Relaxed structures from a DFT study of a free-standing 0.6 nm diameter [100] nanowire of ScAl (Pm-3m); 5 atoms per repeat

They can include metastable forms, forms that only their symmetry keeps from distorting, and reference structures, such as a clean host or a free molecule. Many lattices were held, and may come from another functional.

A wire (3 Al and 2 Sc atoms), relaxed in PBEsol:
5
Lattice="3.3735 0 0 0 17 0 0 -8.5 14.7224" pbc="T F F"
Al 0.017 6.536 5.984
Al 0.017 3.797 6.339
Sc 1.704 1.843 7.514
Sc 1.704 5.575 7.938
Al 0.017 3.499 9.031

A wire (3 Al and 2 Sc atoms, spin-polarized), relaxed in r2SCAN:
5
Lattice="3.3735 0 0 0 17 0 0 -8.5 14.7224" pbc="T F F"
Al 0 6.519 5.917
Al 0 3.791 6.351
Sc 1.687 1.823 7.577
Sc 1.687 5.597 7.902
Al 0 3.52 9.058
